First-principles data

r2SCAN on HSE06 geometries run on monoclinic hafnium dioxide, substitutional tungsten impurity at the hafnium site complexed with a substitutional sulfur impurity at the oxygen site, charge +1, spin 1/2, on the O site with 4 Hf at a mean 2.20 Å, about C1 symmetry, nucleus: Hf with 6 O at 2.00 to 2.36 Å and 1 S at 2.48 Å, 3.77 Å from the atom with the most spin finished: net spin on the atom (in its Voronoi cell) = 0.011 electrons
DD-PBE0 on HSE06 geometries run on 3C-SiC (F-43m), Ag on Si's site, 3C polytype, charge -1, spin 1, about C3v symmetry, nucleus: Ag with 4 C at 2.12 to 2.15 Å, part of the defect, 2.15 Å from the atom with the most spin finished: net spin on the atom (in its Voronoi cell) = 0.338 electrons
r2SCAN on HSE06 geometries run on silicon (Si), substitutional tin impurity complexed with a substitutional gold impurity, charge 0, spin 1/2, about Cs symmetry, nucleus: Au with 3 Si at 2.36 to 2.40 Å and 1 Sn at 2.67 Å, part of the defect, 2.4 Å from the atom with the most spin finished: net spin on the atom (in its Voronoi cell) = 0.163 electrons